DFT results

## orthorhombic In3GaAs3Sb [No. 25]
HSE06 results
theoretical gap between the highest occupied and lowest unoccupied levels: 0.176 eV

## monoclinic Rb2Al2SeS3 [No. 6]
HSE06 results
D_calc: 2.493 g/cc
average distance from each atom to its closest neighbor: 2.557 angstrom
cell length a: 7.165 angstrom
b-axis lattice constant: 5.864 angstrom
unit cell dimension c: 7.276 angstrom
β (conventional cell): 119.4 °

## monoclinic Na2AlScSe4 [No. 10]
r2SCAN results
effective mass of electrons: 0.44 m0

## orthorhombic Sc6Zn4CdSi [No. 65]
N12 results
remark: doubtful: it includes the strain energy of another functional's geometry
formation enthalpy: -0.4 eV atom⁻¹

## tetragonal MnNiP(100) slab [No. 129], slab thickness = 8.4 Å
HSE06 results
average DOS within approximately ±0.2 eV of the Fermi level: 0.262 states/eV per atom
spin polarization near the Fermi level: 27.45 %
maximum local spin moment: 4.262 μB

## Hf2ZrIn3, slab model of the (010) surface, approximately 13 Å in thickness, {110}-oriented in the parent tetragonal frame, gallium in place of the outermost indium
HSE06 results
average DOS within approximately ±0.2 eV of the Fermi level: 0.533 states/eV per atom

## tetragonal MgLaCuGa2 [No. 119], Cd atom occupying a Mg lattice site, 1-in-5 replacement
r2SCAN results
average DOS within approximately ±0.4 eV of the Fermi level: 0.445 states/eV per atom

## tetragonal Mg3ScPt12 [No. 123], neutral vacant Pt site (site 3 of 5), relative to the pure elements, supercell of 32 atoms
PBEsol results
formation energy: 2.1 eV

## orthorhombic MnAu5Zn2 [No. 55], neutral vacant Mn site, supercell of 32 atoms
r2SCAN results
mean outward displacement of first-shell atoms from the defect site: -0.059 angstrom
largest displacement of a host atom: 0.156 angstrom

## tetragonal SnSiGe2 [No. 115], Bi atom occupying a Ge lattice site (next to 4 Si), 1-in-16 replacement
LDA results
theoretical gap between the highest occupied and lowest unoccupied levels: 0.000 eV

## monoclinic K4CuAgSb2 [No. 12]
SOGGA results
mean atomic volume: 32 A^3/atom

## hexagonal Mg2Cu3P [No. 194], Ag atom occupying a Mg lattice site, 1-in-12 replacement
HSE06 results
average DOS within approximately ±0.4 eV of the Fermi level: 0.151 states/eV per atom

## NbRu2Al [Fm-3m], Li substituting for Al, 1 in 8
BEEF-vdW results
average DOS within approximately ±0.4 eV of the Fermi level: 0.376 states/eV per atom

## monoclinic HgGeSe [No. 11]
r2SCAN results
remark: doubtful: it relaxed to a cell whose proportions differ from the given one's by over 8%
formation enthalpy: -0.1 eV atom⁻¹

## monoclinic RbTlIn2I2Cl2 [No. 10]
PBEsol0+SOC results
remark: doubtful: the cell and its end members may not have kept one structure
ΔE_mix vs. P2/m RbTlIn2I4 and P2/m RbTlIn2Cl4: 59.29 meV per atom

## orthorhombic Ba2Sc2O5 [No. 46], neutral Cu interstitial defect, supercell of 36 atoms
r2SCAN results
net spin magnetisation per cell: 1 μB
maximum local spin moment: 0.083 μB

## BaPtBi3 [Pmn21], (010) surface, 19.6 Å film
vdW-DF3-opt2 results
work function φ: 3.4 eV

## CoPt2Cu, slab model of the (110) surface, around 8 Å in thickness
r2SCAN results
theoretical band gap: 0.0 eV

## orthorhombic Ca4Cu3Zn [No. 25]
r2SCAN results
average DOS within approximately ±0.4 eV of the Fermi level: 0.581 states/eV per atom

## tetragonal Mg2Ir2Si(100) slab [No. 127], slab thickness = 9.1 Å
TM results
remark: doubtful
average DOS within approximately ±0.2 eV of the Fermi level: 0.495 states/eV per atom

## Ba3Zn4Ge2 [C2/m], (110) surface, 8.2 Å film
HISS results
average DOS within approximately ±0.2 eV of the Fermi level: 0.466 states/eV per atom

## Zr2TaGe2 [P4/mbm], (100) surface, 6.9 Å film
r2SCAN+SOC results
work function φ: 3.8 eV

## K2HSBr [P21/m]
HSE06 results
closest atom–atom distance: 1.344 angstrom

## AgHgPS4 [Pc], neutral P-on-Hg antisite, 28-atom cell, from the pure elements
PBEsol+D3 results
remark: doubtful: it includes the strain energy of another functional's geometry
formation energy: 2.3 eV